DFT results

Q: What does r²SCAN+rVV10 give for GeSi11C12 (#6)?
A: The density is 3.49 g/cm³, the energy above competing phases is 36 meV/atom and the cohesive energy is 6.49 eV/atom.

Task: estimate the r²SCAN+rVV10 result for the (310) surface of Hg2CdTe2S (Cmc21).
Answer: surface energy 0.3 J/m²

Task: estimate the r2SCAN result for Y7Ir6 (I4/mmm) (no spin).
Answer: volume 21 Å³ per atom

Task: estimate the r²SCAN+U result for NaTl2CrF6 (Fm-3m).
Answer: mean surface energy of the equilibrium shape 0.40 J/m², share of the equilibrium shape on its main form of face 62 %, flatness of the equilibrium shape 1, elongation of the equilibrium shape 1, sphericity of the equilibrium shape 0.95 and formation energy of a 5 nm particle -2.635 eV per atom